Simulation summary

With PET-OMat-S (machine-learned potential), we obtain for Ta1 W4 (space group C2/m) a bulk modulus of 273 GPa.

With PET-OMAD-S (machine-learned potential), we obtain for As1 Cs1 I2 Sr2 (space group P6̄m2) a bulk modulus of 21 GPa.